Calculated properties

With r2SCAN, we obtain for hexagonal Pd2Ge (+3.6% shear, axes [0001] and [11-20]) a lowest optical phonon at the zone centre (negative if imaginary) of 54.69 cm⁻¹.

Calculations on 3R delafossite YCuO2 with PBEsol yield a formation energy of -2.4 eV per atom.

With HSE06, we obtain for CaAlGaPo4 [I222] a calculated band gap of 0.7 eV.

With PBEsol, we obtain for TlAsF4 [C2] a mean electronic relative permittivity of 2.732 and a long-wavelength refractive index (mean over directions) of 1.653.